clean W(110) surface, full inhibitor layer of butylamine (bound by BuNH2 → C4H10N* + ½ H2), 1.48 nm² cell, 6.1 molecules per nm² by r2SCAN+rVV10 (remark: this method missed its lab check on layers' densities and losses; this form may be reached only by further steps) => reaction energy per molecule, averaged over the layer -1.59 eV, re-adsorption reaction energy of the least strongly bound molecule -1.06 eV
amorphous HfO2 with 6.7 OH per nm², full inhibitor layer of isopropanol (bound by iPrOH + OH* → C3H7O* + H2O), 1.19 nm² cell, 5.0 molecules per nm² by optB88-vdW//r2SCAN+rVV10 (remark: r2SCAN+rVV10 missed its lab check on layers' densities and losses; one patch of a glass that a learned potential made; the full layer is unfavourable at 200 °C and 100 Pa) => reaction energy per molecule, averaged over the layer -0.13 eV, re-adsorption reaction energy of the least strongly bound molecule 0.21 eV
bare Ru(0001), full inhibitor layer of 1-hexyne (bound by BuCCH → C6H9* + ½ H2), 1.57 nm² cell, 6.3 molecules per nm² by r2SCAN+rVV10 (remark: this method missed its lab check on layers' densities and losses) => reaction energy per molecule, averaged over the layer -2.61 eV, re-adsorption reaction energy of the least strongly bound molecule -2.05 eV
bare Mo(110), full inhibitor layer of hexanethiol (bound by HexSH → C6H13* + S* + ½ H2), 1.54 nm² cell, 2.6 molecules per nm² by r2SCAN+rVV10 (remark: this method missed its lab check on layers' densities and losses; the first product reacted further; this form may be reached only by further steps) => reaction energy per molecule, averaged over the layer -4.53 eV, re-adsorption reaction energy of the least strongly bound molecule -4.25 eV
a-SiO$_2$ with an OH site density of 4.1 sites/nm², full inhibitor layer of butylamine (bound by BuNH2 + OH* → C4H10N* + H2O), 1.45 nm² cell, 3.4 molecules per nm² by HSE06-D3(BJ)//r2SCAN+rVV10 (remark: r2SCAN+rVV10 missed its lab check on layers' densities and losses; one patch of a glass that a learned potential made; the full layer is unfavourable at 200 °C and 100 Pa; the slab has a lower form; this layer may not form) => reaction energy per molecule, averaged over the layer 0.11 eV, re-adsorption reaction energy of the least strongly bound molecule 0.30 eV